DFT results

Crystal  System  Method  ²⁷Al CQ [MHz]  net spin within the atom's Voronoi cell [electrons]
α-Al₂O₃  Cl substituting for O next to N substituting for O, charge +1, spin 1/2, about C1 symmetry, nucleus: Al with 4 O at 1.75 to 2.13 Å, 1 N at 2.02 Å and 1 Cl at 2.15 Å, 2.02 Å from the atom with the most spin  r2SCAN on HSE06 geometries  7.68  0.007
AlN  Pt substituting for Al, charge -1, spin 1, about Cs symmetry, nucleus: Al with 4 N at 1.89 to 1.90 Å, 4.95 Å from the atom with the most spin  DD-PBE0 on HSE06 geometries  1.37  0.007